compound, symmetry, system, method, mean electron mass [m_e]
Al2B2N2AsP, "P3m1, no. 156", "SL with (m, n) = (2, 2)", DFT (PBE), 0.27